DFT results

Sr6N2BiAs in Fm-3m
functional: PET-OMAD-S+D3(BJ) (machine-learned potential)
B0: 54 GPa

Au2PtIn3 in P4/mmm, on the lattice of Mg3PtAu2
functional: GGA-PBEsol
B0: 222 GPa

Mn4WTi in F-43m
functional: SevenNet-l3i5 (machine-learned potential)
B0: 207 GPa

C4H12Cl2CuN20 in P4nc
functional: r²SCAN+D3(BJ)
B0: 22 GPa

TiRu4Mo3 in I4/mmm
functional: HSE
B0: 281 GPa

CdGeTeO6 in P312
functional: SevenNet-l3i5 (machine-learned potential)
B0: 110 GPa

ZrTi3C3 in Cmcm
functional: r²SCAN
B0: 204 GPa

MnCrW2 in Fm-3m
functional: AM05
B0: 313 GPa